Computed values

Within r2SCAN+rVV10, tetragonal BaCdAsF(102) surface (P4/nmm, #129) is found to have a valence band maximum below the vacuum level of 3.5 eV.
tetragonal Ti2CuSb3 (P-4m2, #115) was studied in r2SCAN+rVV10, where its rigidity modulus equals 56 GPa and its tensile modulus equals 143 GPa.
Within r2SCAN+U, tetragonal TaVO4 (I4_1md, #109) is found to have a bulk modulus B of 231 GPa.
Within r2SCAN+rVV10, rhombohedral PtSe (R-3m, #166) is found to have a rigidity modulus of 30 GPa and a tensile modulus of 80 GPa.
Within G0W0 with spin-orbit coupling, tetragonal MgCd2Te3 (I-4m2, #119) is found to have a theoretical band gap E_g of 2.2 eV.
rhombohedral La2NiCoO6(01-15) surface (R-3, #148) was studied in r2SCAN meta-GGA (remark: may be polar), where its surface energy per unit area equals 1.4 J/m2.
Within r2SCAN meta-GGA, monoclinic Ag2HgSiTeSe3(010) surface (Cm, #8) is found to have a ΔE_ads of undissociated CH4 at the r²SCAN level of -0.12 eV.
monoclinic Cs3Au2Br11 (P2_1/c, #14) was studied in r2SCAN+rVV10, where its rigidity modulus equals 5 GPa and its tensile modulus equals 14 GPa.